Simulation summary

willemite-II Si3N4 (I-43d), neutral Si vacancy, 28-atom cell by PBE+D3(BJ) -> net spin magnetic moment per cell 4 μB, highest spin moment of any atom 0.233 μB
AlN (Fm-3m), Si substituting for Al, 1 in 27 by LDA -> net spin magnetic moment per cell 0.933 μB, highest spin moment of any atom 0.423 μB
kyanite (Al2SiO5) (P-1), neutral Al-on-Si antisite (site 1 of 2), 32-atom cell by LDA (remark: doubtful: the moment doesn't fit the electron count, so bands are partly filled on this k-mesh) -> net spin magnetic moment per cell 0.898 μB, highest spin moment of any atom 0.207 μB
RbKH2 (R-3m, #166), neutral interstitial H (H_i), 28-atom cell by PBE -> net spin magnetic moment per cell 1 μB, highest spin moment of any atom 0.028 μB
SnGe5N8 (R-3m, #166), C at the N position (CN) (next to 4 Ge), 1 in 16 by PBEsol (remark: doubtful) -> net spin magnetic moment per cell 0.120 μB, highest spin moment of any atom 0.034 μB
SnSi5C6 (P3m1, #156), P at the C position (PC) (site 2 of 6), 1 in 24 by PBE (remark: doubtful) -> net spin magnetic moment per cell 0.250 μB, highest spin moment of any atom 0.029 μB
TiO2 (P3121), F substituting for O, 1 in 18 by LDA -> net spin magnetic moment per cell 0.924 μB, highest spin moment of any atom 0.222 μB
Si5GeN8 (Cc, #9), B at the Si position (BSi) (site 2 of 5), 1 in 10 by PBEsol (remark: doubtful: the moment doesn't fit the electron count, so bands are partly filled on this k-mesh) -> net spin magnetic moment per cell 0.516 μB, highest spin moment of any atom 0.158 μB
tetragonal magnesium fluoride, neutral vacant Mg site (VMg), 24-atom cell by r2SCAN -> net spin magnetic moment per cell 2 μB, highest spin moment of any atom 0.439 μB
monoclinic rubidium tantalate, N at the O position (NO) (site 2 of 4), 8.33% N by r2SCAN -> net spin magnetic moment per cell 1 μB, highest spin moment of any atom 0.537 μB
pyrite-type HAlO2, P at the O position (PO), 1 in 16 by PBEsol -> net spin magnetic moment per cell 1 μB, highest spin moment of any atom 0.158 μB
ScCu3In2O6 (C2/m, #12), neutral interstitial H (H_i), 36-atom cell by r2SCAN -> net spin magnetic moment per cell 1 μB, highest spin moment of any atom 0.221 μB
Ga2CS (P3m1, #156), neutral vacant Ga site (VGa) (4-fold site), under +2% of biaxial strain in the (0001) plane (on the ordered crystal's own axes), 36-atom cell by PBE (remark: doubtful: the moment doesn't fit the electron count, so bands are partly filled on this k-mesh) -> net spin magnetic moment per cell 2 μB, highest spin moment of any atom 0.319 μB
4H-silicon carbide, N at the C position (NC) (site 2 of 2), 1 in 16 by HSE03 (remark: doubtful) -> net spin magnetic moment per cell 0.500 μB, highest spin moment of any atom 0.007 μB
HfZrO4 (HZO) (P2_1, #4), Cu at the Zr position (CuZr), 1 in 4 by PBE -> net spin magnetic moment per cell 1 μB, highest spin moment of any atom 0.365 μB
Ga2AlN3 (Imm2, #44), neutral vacant Ga site (VGa), 30-atom cell by PBEsol -> net spin magnetic moment per cell 3 μB, highest spin moment of any atom 0.428 μB
InGaAl4N6 (Cm, #8), neutral interstitial Ga (Ga_i), 24-atom cell by PBEsol -> net spin magnetic moment per cell 1 μB, highest spin moment of any atom 0.133 μB
Sn3Si3N8 (P-6, #174), neutral vacant N site (VN) (next to 2 Si), 28-atom cell by BLYP (remark: doubtful) -> net spin magnetic moment per cell 0.325 μB, highest spin moment of any atom 0.041 μB
Nb2WVO8 (P2/m), F substituting for O (next to 1 Nb and 2 V), 12.5% F by HSE06 (remark: doubtful: the cell's symmetry or starting geometry may have kept it from a lower structure) -> net spin magnetic moment per cell 1.04 μB, highest spin moment of any atom 1.421 μB
Hf3N2O3 (Cmcm, #63), C at the N position (CN), 12.5% C by r2SCAN (remark: doubtful) -> net spin magnetic moment per cell 1 μB, highest spin moment of any atom 0.441 μB
Ge3N4 (germanium nitride) (I-43d, #220), neutral vacant N site (VN), 28-atom cell by r2SCAN -> net spin magnetic moment per cell 1 μB, highest spin moment of any atom 0.086 μB
CdF2 (cadmium fluoride), neutral vacant F site (VF) in a sheet, 36-atom cell by LAK -> net spin magnetic moment per cell 1 μB, highest spin moment of any atom 0.069 μB
WMoS2Te2 (P3m1, #156), Cl at the S position (ClS) (next to 3 Mo), 1 in 8 by LDA (remark: doubtful) -> net spin magnetic moment per cell 0.008 μB, highest spin moment of any atom 0.003 μB
TiPBr, neutral antisite P on the Ti sublattice (PTi) in a sheet, 36-atom cell by r2SCAN -> net spin magnetic moment per cell 1 μB, highest spin moment of any atom 0.087 μB
Si4CGe3 (Pm), S substituting for C (site 2 of 2), 1 in 4 by r2SCAN (remark: doubtful) -> net spin magnetic moment per cell 0.402 μB, highest spin moment of any atom 0.044 μB
Ga3Al2N5 (Cm, #8), Cd at the Al position (CdAl) (site 1 of 2), 1 in 6 by r2SCAN -> net spin magnetic moment per cell 1 μB, highest spin moment of any atom 0.083 μB
Ba3HfTi2O9 (Pmm2, #25), neutral vacant Ba site (VBa) (site 2 of 2), 30-atom cell by PBE (remark: doubtful: the moment doesn't fit the electron count, so bands are partly filled on this k-mesh) -> net spin magnetic moment per cell 1.847 μB, highest spin moment of any atom 0.300 μB
gaspéite (nickel carbonate), N at the O position (NO), 16.7% N by PBE (remark: not the ground state) -> net spin magnetic moment per cell 3 μB, highest spin moment of any atom 1.289 μB
Ga4Al2P3As3 (P3m1, #156), Ge at the P position (GeP) (site 3 of 3), 1 in 9 by PBEsol+D3(BJ) (remark: doubtful) -> net spin magnetic moment per cell 0.000 μB, highest spin moment of any atom 0.000 μB
CuInO2 (P63/mmc), N substituting for O, 6.25% N by LDA (remark: doubtful) -> net spin magnetic moment per cell 1 μB
NaZnAs (P4/nmm, #129), neutral antisite Na on the As sublattice (NaAs), under +2.25% of biaxial strain in the (001) plane, 24-atom cell by PBEsol (remark: doubtful) -> net spin magnetic moment per cell 0.149 μB, highest spin moment of any atom 0.008 μB
Sc3InAlN5 (Imm2, #44), neutral vacant Sc site (VSc) (site 3 of 3), 30-atom cell by LAK (remark: doubtful: the moment doesn't fit the electron count, so bands are partly filled on this k-mesh) -> net spin magnetic moment per cell 1.144 μB, highest spin moment of any atom 0.310 μB